DFT results

the reaction CH3OH* → CH3* + OH* on Mo(110) precovered with 10.7 F per nm², 1.12 nm² cell
functional: rev-vdW-DF2
remark: the layer has a lower arrangement that the search missed; counts from the reactant's rearranged layer; the top may be too high, as its layer is in a higher form than the reactant's
r(C···O) of the scissile bond in the transition structure: 2.24 Å
ν‡ (magnitude of the imaginary frequency, fixed slab): 258 cm⁻¹
net Bader charge of the adsorbate at the transition state: -0.27 e
zero-point energy correction to the forward activation energy: -0.18 eV

elementary step CCHCHCO* + * → CCHCHC* + O* on Rh(211)
functional: rev-vdW-DF2
r(C···O) of the scissile bond in the transition structure: 1.86 Å
ν‡ (magnitude of the imaginary frequency, fixed slab): 460 cm⁻¹
net Bader charge of the adsorbate at the transition state: -1.15 e
zero-point energy correction to the forward activation energy: -0.02 eV

CO* → C* + O* on Ru(10-11)
functional: rev-vdW-DF2
r(C···O) of the scissile bond in the transition structure: 1.76 Å
ν‡ (magnitude of the imaginary frequency, fixed slab): 562 cm⁻¹
net Bader charge of the adsorbate at the transition state: -1.21 e
zero-point energy correction to the forward activation energy: -0.05 eV